Computed values

At the r²SCAN+rVV10 with HSE06 band edges level, rock-salt MgO(100) covered by cubic ScAl3(100) (remark: this method failed a lab check: a barrier's change between two metals on one substrate) shows a φBn of 1.56 eV and a φBp of 5.13 eV.
At the r²SCAN+rVV10 with HSE06 band edges level, orthorhombic SrZnO2(001) covered by cubic Fe(111) (remark: this method failed a lab check: a barrier's change between two metals on one substrate) shows a φBn of 1.49 eV and a φBp of 2.36 eV.
At the r²SCAN+rVV10 with HSE06 band edges level, hexagonal Li3P(0001) covered by hexagonal Hf(0001) (remark: this method failed a lab check: a barrier's change between two metals on one substrate) shows a φBn of -0.333 eV and a φBp of 1.62 eV.
According to r²SCAN+rVV10 with HSE06 band edges, orthorhombic MgSiN2(100) covered by cubic MgAu(100) (remark: this method failed a lab check: a barrier's change between two metals on one substrate) has a φBn of 2.83 eV and a φBp of 2.76 eV.
According to r²SCAN+rVV10 with HSE06 band edges, the KMgF3(110)–Zr(0001) interface has a φBn of 2.67 eV.
According to r²SCAN+rVV10 with HSE06 band edges, zinc-blende ZnTe(110) covered by α-W(110) (remark: this method failed a lab check: a barrier's change between two metals on one substrate) has a φBn of 0.573 eV and a φBp of 1.46 eV.
According to r²SCAN+rVV10 with HSE06 band edges, rhombohedral B(01-12) covered by marcasite-type NiSb2(010) (remark: this method failed a lab check: a barrier's change between two metals on one substrate) has a φBn of 1.83 eV and a φBp of 0.225 eV.
At the r²SCAN+rVV10 with HSE06 band edges level, the Zr-terminated CaZrO3(010)–Ta(110) interface shows a φBn of 1.46 eV.
At the r²SCAN+rVV10 with HSE06 band edges level, orthorhombic MgB4(001) covered by hexagonal Ru(10-10) (remark: this method failed a lab check: a barrier's change between two metals on one substrate) shows a φBn of 0.838 eV and a φBp of -0.164 eV.
At the r²SCAN+rVV10 with HSE06 band edges level, P63/mmc Ti3Al(10-10) on R-3m KYS2(10-14) (remark: this method failed a lab check: a barrier's change between two metals on one substrate) shows a φBn of 0.416 eV and a φBp of 2.84 eV.
According to r²SCAN+rVV10 with HSE06 band edges, hexagonal InN(10-10) covered by α-Al(100) (remark: this method failed a lab check: a barrier's change between two metals on one substrate) has a φBn of -0.811 eV and a φBp of 1.50 eV.
At the r²SCAN with HSE06 band edges level, Mo3Ge on a Si(111) substrate shows a φBn of 0.354 eV and a φBp of 0.765 eV.
According to r²SCAN with HSE06 band edges, Pd2Si on a GaAs(110) substrate (remark: this method failed a lab check: a barrier's change between two contacts on one III–V crystal; this method failed a lab check: a barrier's change between two nitrides or other such compounds on Si or Ge) has a φBn of 0.725 eV and a φBp of 0.501 eV.
At the r²SCAN with HSE06 band edges level, Zn on a BeTe(110) substrate (remark: this method failed a lab check: a barrier's change between two contacts on one III–V crystal; this method failed a lab check: a barrier's change between two nitrides or other such compounds on Si or Ge) shows a φBn of 1.59 eV and a φBp of 0.814 eV.
According to r²SCAN+rVV10 with HSE06 band edges, tetragonal HgI2(001) covered by fcc Pt(100) (remark: this method failed a lab check: a barrier's change between two metals on one substrate) has a φBn of 0.0232 eV and a φBp of 1.75 eV.
At the r²SCAN+rVV10 with HSE06 band edges level, Ta(110) on ZrO2(001) (tetragonal zirconia structure) shows a φBn of 1.09 eV.
At the r²SCAN+rVV10 with HSE06 band edges level, I4/mcm Zr2Si(211) on Fm-3m CaO(100), fit 2 (remark: this method failed a lab check: a barrier's change between two metals on one substrate) shows a φBn of 1.55 eV and a φBp of 3.76 eV.
Experimentally, Os on Ge has a Schottky barrier for electrons of 0.4 eV (300 K, n-type, highest reported value). At the r²SCAN+rVV10 with HSE06 band edges level, cubic Ge(111) covered by hcp Os(0001), fit 3 (remark: this method failed a lab check: a barrier's change between two metals on one substrate) shows a φBn of 0.786 eV and a φBp of -0.115 eV.
According to r²SCAN+rVV10 with HSE06 band edges, cubic CaF2(111) covered by orthorhombic SrSn(010) (remark: this method failed a lab check: a barrier's change between two metals on one substrate) has a φBn of 1.53 eV and a φBp of 7.96 eV.
At the r²SCAN+rVV10 with HSE06 band edges level, cubic SrO(100) covered by TiSi2(010) [Cmcm] (remark: this method failed a lab check: a barrier's change between two metals on one substrate) shows a φBn of 0.534 eV and a φBp of 4.24 eV.
According to r²SCAN+rVV10 with HSE06 band edges, Im-3m Fe(100) on Fm-3m NaF(100) (remark: this method failed a lab check: a barrier's change between two metals on one substrate) has a φBn of 2.69 eV and a φBp of 6.14 eV.
At the r²SCAN+rVV10 with HSE06 band edges level, cubic ZnS(110) covered by tetragonal TiAl3(112) (remark: this method failed a lab check: a barrier's change between two metals on one substrate) shows a φBn of 1.13 eV and a φBp of 2.27 eV.
According to r²SCAN+rVV10 with HSE06 band edges, hexagonal AlN(0001)A covered by hexagonal TaB2(0001) (remark: this method failed a lab check: a barrier's change between two metals on one substrate) has a φBn of 2.35 eV and a φBp of 3.29 eV.
At the r²SCAN with HSE06 band edges level, Au on an InGaP2(001) substrate (remark: this method failed a lab check: a barrier's change between two contacts on one III–V crystal; this method failed a lab check: a barrier's change between two nitrides or other such compounds on Si or Ge) shows a φBn of 1.03 eV and a φBp of 0.701 eV.
According to r²SCAN+rVV10 with HSE06 band edges, tetragonal HfO2(100) covered by B2 VTc(110) (remark: this method failed a lab check: a barrier's change between two metals on one substrate) has a φBn of 1.54 eV and a φBp of 4.76 eV.
According to r²SCAN+rVV10 with HSE06 band edges, half-Heusler ZrCoBi(100) covered by α-Al(100) (remark: this method failed a lab check: a barrier's change between two metals on one substrate) has a φBn of 0.409 eV and a φBp of 0.887 eV.
At the r²SCAN+rVV10 with HSE06 band edges level, cubic GaP(110) covered by hexagonal HfB2(10-11) (remark: this method failed a lab check: a barrier's change between two metals on one substrate) shows a φBn of 1.05 eV and a φBp of 1.16 eV.
According to r²SCAN with hybrid band edges, GaN with an amorphous Ta0.6Si0.4O2.3 overlayer (remark: a learned potential made the glass; this method failed a lab check: barrier for electrons) has a CBO (Ta0.6Si0.4O2.3 − GaN) of 1.82 eV.
According to r²SCAN+rVV10 with HSE06 band edges, orthorhombic Ag2SO4(001) covered by α-Al(111) (remark: this method failed a lab check: a barrier's change between two metals on one substrate) has a φBn of 0.808 eV and a φBp of 2.35 eV.
At the r²SCAN+rVV10 with HSE06 band edges level, tetragonal LiOH(001) covered by tetragonal Ta2B(001) (remark: this method failed a lab check: a barrier's change between two metals on one substrate) shows a φBn of 1.09 eV and a φBp of 5.10 eV.
According to r²SCAN+rVV10 with HSE06 band edges, Pt(001) on LaPO4(010) (monazite structure) has a φBn of 4.51 eV.
According to r²SCAN+rVV10 with HSE06 band edges, cubic BaS(100) covered by hexagonal Sm(0001) (remark: this method failed a lab check: a barrier's change between two metals on one substrate; 4f levels left out) has a φBn of 0.195 eV and a φBp of 2.87 eV.